First-principles data

transition-state theory on HSE06-D3(BJ)//r2SCAN+rVV10 run on amorphous SiO2 with 4.1 OH/nm², reaction O-H* + AlMe2(OiPr) → O-AlMe2* + iPrOH (AlMe2(OiPr) = isopropoxodimethylaluminium) at a full inhibitor layer of bis(dimethylamino)dimethylsilane (bound by SiMe2(NMe2)2 + H* → SiC4H12N* + C2H7N; 2.1 per nm²), 1.45 nm² cell, gas at 10 Pa (remark: not checked against measurements; one patch of a glass that a learned potential made; the slab has a lower form; with estimated vibrations) finished: −kB d ln k_des/d(1/T) of the gaseous product at 250 °C = 0.75 eV, lg(k_des/s⁻¹) for gaseous product desorption, T = 250 °C = 9.8